First-principles data

O-site H in α-quartz germanium(IV) oxide was studied in hybrid DFT (HSE06), where its d_min(H–Ge), q = +1 equals 1.51 Å, its displacement of H from the lattice site in charge state +1 equals 0.16 Å, its d_min(H–Ge), q = 0 equals 1.71 Å, its displacement of H from the lattice site in charge state 0 equals 0.20 Å, its d_min(H–Ge), q = -1 equals 1.53 Å and its displacement of H from the lattice site in charge state -1 equals 0.46 Å.

Within DD-RSH-CAM, Se-site H in orthorhombic germanium(II) selenide is found to have a d_min(H–Ge), q = +1 of 1.76 Å, a displacement of H from the lattice site in charge state +1 of 0.99 Å, a d_min(H–Ge), q = -1 of 1.65 Å and a displacement of H from the lattice site in charge state -1 of 1.27 Å.

H on Se's site in cristobalite-like GeSe2 (I-42d) was studied in hybrid DFT (HSE06), where its d_min(H–Ge), q = +1 equals 1.53 Å, its displacement of H from the lattice site in charge state +1 equals 0.81 Å, its d_min(H–Ge), q = 0 equals 1.79 Å, its displacement of H from the lattice site in charge state 0 equals 0.94 Å, its d_min(H–Ge), q = -1 equals 1.53 Å and its displacement of H from the lattice site in charge state -1 equals 0.93 Å.